SevenNet-0 (machine-learned potential) run on Co1 Mn2 V3 (P4/mmm) (remark: without LO-TO splitting) finished: top optical phonon = 267 cm⁻¹
HSE06 run on O3 Sr1 V1 (P21/m) finished: calculated band gap = 2.51 eV
PBEsol run on Hf2Ni2Ga (P4/mbm) finished: density of states within about 0.2 eV of the Fermi level = 0.653 states/eV per atom
HSE06 run on C5 Ti3 W1 Zr1 (R3m), neutral W-on-Zr antisite, supercell size: 40 atoms finished: density of states within about 0.4 eV of the Fermi level = 0.220 states/eV per atom